Compound & Space group & Case & Functional & Remark & Result \\
\hline
Al$_7$BN$_8$ & Cm, #8 & $\mathrm{Pt_{i}}$, ordered compound, μ$_i$ set to the pure elements & r2SCAN with HSE06 band edges & a lower state may be missing; not checked against measurements & formation energy (E$_F$ = E$_g$/2) 3.44 eV; thermodynamically stable charge state at E$_F$ = E$_{VBM}$ + E$_g$/2 0.00 e \\
bare Si(001)-2×1 & - & band of the wag of SiH2 bonded to Cl and Ge (one mode per cell) at the reacting site after the step SiH3Cl(g) → SiH2Cl* + H* (at neighbouring atoms of two dimers in one row (bare Si and bare Ge)), supercell cross-section 2.4 nm² & r2SCAN+rVV10 & not checked against measurements; the product may have lower forms & IR intensity per cell with the field normal to the surface 110 km/mol \\
the reaction CH3CH2I* → CH2CH2I* + H* on Mo(110) precovered with 10.7 F per nm² & - & 1.12 nm² cell & harmonic transition-state theory on RPBE//rev-vdW-DF2 & the layer has a lower arrangement that the search missed; the barrier may be too high, as the path starts above the reactants' lowest state; the layer rearranges into a higher form than its reference, and a lower one may exist; any barrier to entering the layer is left out & log₁₀ of the reaction probability per gas-surface collision at 300 °C, without blocking by the layer -14.9 \\
PtSi & Pnma & interstitial O & PBEsol & the crystal distorts easily, so it may depend on the cell; may depend on the cell's size; another form has nearly the same energy & Ω$_{rel}$ (supercell size: 192 sites) 13.0 Å^3; shortest defect–Si distance 1.65 Å; QTAIM charge of the O defect atom -1.60 e \\
gaseous FeOBr2 & - & name: dibromooxoiron & binary-encounter-Bethe (BEB) theory on G0W0 levels//ωB97X-D3(BJ) & not checked against measurements & total electron-impact ionization cross section at the peak 12.6 Å²; incident electron energy at maximum ionization cross section 75 eV \\
monoclinic HfO$_2$ & - & $\mathrm{C_{O}}$–$\mathrm{Si_{Hf}}$, O site in a shell of 4 Hf, mean radius 2.20 Å, charge states +2 and +1 with net moments of 0 μB and 1 μB respectively, the +2 state being metastable & HISS & it has rearranged away from the named sites; one charge is never the lowest (negative U); such values missed their lab check & photon energy of vertical emission on electron capture at charge +2, if radiative 2.34 eV; vertical absorption energy for exciting an electron from the defect at charge +1 to the conduction band 5.04 eV \\
BBr$_3$ + HN(CH$_3$)$_2$ → BBr$_2$N(CH$_3$)$_2$ + HBr (gas-phase protonolysis) & - & - & ωB97X-D3(BJ) & - & R_B–Br (reacting bond in reactant 1) 1.89 Å; Mayer bond order in reactant 1 of the B–Br bond involved in the reaction 1.38; net charge on the B atom in reactant 1 by Hirshfeld partitioning 0.09 e; R_H–N (reacting bond in reactant 2) 1.01 Å; Mayer bond order (MBO) of the reactive H–N bond in the second reactant 0.98 \\
amorphous-phase As$_2$Se$_3$ & - & one Ar atom, lowest-energy site in one cell, centered 2.85 Å from the nearest atom of the pristine glass, shortest contact Ar–As 3.40 Å & r2SCAN on r2SCAN+rVV10 geometries & not checked against measurements; a learned potential made the glass & dissolution energy (referenced to the free gas, negative if favorable) 0.17 eV \\
wurtzite AlN & P63mc & Hf on Al's site next to Zr on Al's site, charge 0, spin 1, about Cs symmetry, nucleus: Al with 4 N at 1.86 to 1.90 Å, 3.2 Å from the atom with the most spin, mean of 2 alike & DD-PBE0 on HSE06 geometries & the ground state is unsure; the sign means little, as η is near 1 & quadrupole coupling constant C$_Q$(²⁷Al) 2.38 MHz \\
interstitial hydrogen close to the interface of amorphous Al$_2$O$_3$ with the (001) face of In$_2$O$_3$ in the bixbyite structure & - & 0.9 Å into the bixbyite In2O3 from interface 1, bonded to 1 O at charge +1, bonded to 1 Al + 1 In at charge -1 & HSE06 & one site in one model; a metastable level; this method missed its lab check; includes rebonding & vertical level above valence band of bixbyite In2O3 (charge 0 to -1) 3.33 eV; ionic relaxation energy in charge state -1 after a vertical transition from charge state 0 1.47 eV; vertical level above valence band of bixbyite In2O3 (charge -1 to 0) 0.53 eV; ionic relaxation energy in charge state 0 after a vertical transition from charge state -1 1.34 eV; offset ΔQ of the potential energy minima in the configuration coordinate diagram, 0/-1 6.8 amu^½ Å \\
P in-diffusion at Ni/Si-terminated NiSi(111) & - & b < a < c setting, 1.3 P/nm², from the most stable surface site to the most stable site within 2.15 Å of the surface & rev-vdW-DF2 & not checked against measurements; the saddle leads to a state with a displaced host atom & E$_a$ (overall, without ZPE) 3.44 eV; zero-point vibrational energy (ZPVE) correction to the barrier height 0 eV \\
La,Ti-codoped polar orthorhombic (Pca2_1) Hf$_{0.5}$Zr$_{0.5}$O$_2$ with La on 12.5% and Ti on 6.25% of the cation sites and compensating vacancies on 3.12% of the O sites & - & cell and ions relaxed to zero stress, single Hf$_{13}$Zr$_{13}$La$_4$Ti$_2$O$_{62}$ SQS cell & PBEsol & not checked against measurements & arithmetic mean of the Voigt and Reuss bulk moduli 174 GPa; shear modulus G (VRH) 74 GPa \\